Simulation summary

- monoclinic hafnium oxide (P21/c), F–Lu defect pair (F_{O}–Lu_{Hf}), charge -1, spin 1/2, on the O site with 3 Hf at a mean 2.08 Å, about C1 symmetry, nucleus: Hf with 7 O at 2.07 to 2.25 Å, 3.2 Å from the atom with the most spin: HSE06 (remark: hardly checked against measurements for such a metal; the orbital term is left out, and may be large; the isotropic part lacks core polarization) ¹⁷⁷Hf principal hyperfine coupling constant (smallest in magnitude) -6.87 MHz, ¹⁷⁷Hf A-tensor eigenvalue of intermediate magnitude -23.7 MHz, ¹⁷⁷Hf HFC principal value Aii (greatest in magnitude) -25.9 MHz